Calculated properties

When BaCoN (Pnma) is calculated with DFT (r2SCAN), the electrons per atom (filled shells, Ba 5p) is 6.0, the band centre from the valence band top (filled shells, Ba 5p) is -13.14 eV, the electrons per atom (filled shells, Co 3d) is 7.6, the band centre from the valence band top (filled shells, Co 3d) is -1.83 eV, the electrons per atom (filled shells, N 2p) is 4.5 and the band centre from the valence band top (filled shells, N 2p) is -3.32 eV.

We ran DFT (r2SCAN) on Li4Dy3BiS8 (R-3m) and found that its hole mass (in the ab plane) is 0.62 m_e and its hole mass (along c) is 1.2 m_e.

We ran r2SCAN+rVV10 on RbTaOI₄ (C2, monoclinic) and found that its volume is 33 Å³ per atom.

We ran r2SCAN+rVV10 on C₁₂H₁₂N₂ (P1̄, triclinic) and found that its electron effective mass is 3.50 electron masses.

We ran r2SCAN+rVV10 on SrPt₃Bi₃ (P6₃/m, hexagonal) and found that its wavelength (dip in reflectance) is 440 nm and its reflectance (dip in reflectance) is 40 %.

We ran r2SCAN+rVV10 on C7H11N3O (P21/m) and found that its hole mass (along b) is 4.2 m_e.

We ran DFT (r2SCAN) on YZr₂Ga₉ (P4/mmm, tetragonal) and found that its electrons per atom (filled shells, Y 4d) is 2.5, its band centre from the Fermi level (filled shells, Y 4d) is -2.98 eV, its electrons per atom (filled shells, Zr 4d) is 3.3, its band centre from the Fermi level (filled shells, Zr 4d) is -2.85 eV, its electrons per atom (filled shells, Ga 4s) is 1.1 and its band centre from the Fermi level (filled shells, Ga 4s) is -6.57 eV.

We ran DFT (r2SCAN) on Sr₃Ag₂Au₄ (C2/m, monoclinic) and found that its states at the Fermi level per eV per atom of its element (Sr 4d) is 0.34, its states at the Fermi level per eV per atom of its element (Ag 4d) is 0.026 and its states at the Fermi level per eV per atom of its element (Au 5d) is 0.040.

When SrMg₂PtAu (I4mm, tetragonal) is calculated with DFT (r2SCAN), the nearest neighbours (Mg–Pt) is 2.67 Å, the nearest neighbours (Pt–Au) is 2.74 Å and the nearest neighbours (Sr–Pt) is 3.33 Å.

We ran r2SCAN+rVV10 on Ni₃RhTe₈ (C2/m, monoclinic) and found that its volume is 23 Å³ per atom.

When Nb2W3Mo (Imma) is calculated with DFT (r2SCAN), the colour CIELAB (L*) is 80, the colour CIELAB (a*) is 3, the colour CIELAB (b*) is 1 and the colour CIELAB (C*) is 3.

When Sc3ZnO (C2/m) is calculated with DFT (r2SCAN), the permittivity at 633 nm (ε1) is -2.0 and the permittivity at 633 nm (ε2) is 14.